Simulation summary

## bond breaking in a free VO molecule to give neutral V and O atoms
B2GP-PLYP-D3(BJ)//ωB97X-D3(BJ) results
remark: not checked against measurements; a ground state's spin is unsure
energy required to break the bond at T = 0 K: 6.44 eV

## the gas-phase dissociation Mo(NtBu)2H → Mo(NtBu)2 + H
r2SCAN-D4//ωB97X-D3(BJ) results
remark: not checked against measurements; a ground state's spin is unsure
energy required to break the bond at T = 0 K: 3.08 eV

## gas-phase dissociation AlCl2(StBu) → AlCl(StBu) + Cl
PBE0-D3(BJ)//ωB97X-D3(BJ) results
remark: not checked against measurements
energy required to break the bond at T = 0 K: 4.85 eV

## the gas-phase dissociation Ir(CO)(NO) → Ir(NO) + CO
ωB97M-V//ωB97X-D3(BJ) results
remark: not checked against measurements
energy required to break the bond at T = 0 K: 2.34 eV

## the gas-phase dissociation ReOF4 → ReOF3 + F
PBE0-D3(BJ)//ωB97X-D3(BJ) results
remark: not checked against measurements
energy required to break the bond at T = 0 K: 4.64 eV

## gas-phase dissociation CF3C≡CH → CF3CC + H, parent molecule: 3,3,3-trifluoropropyne
ωB97M-V//ωB97X-D3(BJ) results
remark: not checked against measurements
energy required to break the bond at T = 0 K: 5.89 eV

## bond breaking in a free SeCl molecule to give neutral Se and Cl atoms
B2GP-PLYP-D3(BJ)//ωB97X-D3(BJ) results
remark: not checked against measurements
energy required to break the bond at T = 0 K: 2.61 eV

## gas-phase dissociation Mo(NtBu)Me2 → Mo(NtBu)Me + CH3
ωB97M-V//ωB97X-D3(BJ) results
remark: not checked against measurements
energy required to break the bond at T = 0 K: 2.66 eV

## gas-phase dissociation Mo(CO)5(CNMe) → Mo(CO)5 + CNMe, CNMe: methyl isocyanide
r2SCAN-D4//ωB97X-D3(BJ) results
remark: not checked against measurements
energy required to break the bond at T = 0 K: 1.92 eV

## gas-phase dissociation Si(vinyl)2 → Si(vinyl) + C2H3
B2GP-PLYP-D3(BJ)//ωB97X-D3(BJ) results
remark: not checked against measurements
energy required to break the bond at T = 0 K: 3.66 eV

## the gas-phase dissociation Ga(SiH3)2 → Ga(SiH3) + SiH3
CCSD(T)//ωB97X-D3(BJ) results
remark: not checked against measurements
energy required to break the bond at T = 0 K: 1.41 eV

## CH$_{3}$Br → CH$_{2}$Br + H (gas phase)
CCSD(T)//ωB97X-D3(BJ) results
remark: not checked against measurements
energy required to break the bond at T = 0 K: 4.26 eV